1. B diffusion from a deeper to a shallower site at Ni/Si-terminated NiSi(010), lattice setting b < a < c, 1.7 × 10¹⁴ B atoms/cm², initial state the most stable site at depth ≤ 2.15 Å, final state the most stable surface site: r²SCAN+rVV10 on rescaled rev-vdW-DF2 geometries (remark: not checked against measurements; a host atom moved far off its site; metastable, as a structure with a displaced host atom lies over 1 eV lower) overall barrier (without zero-point energy) 0.46 eV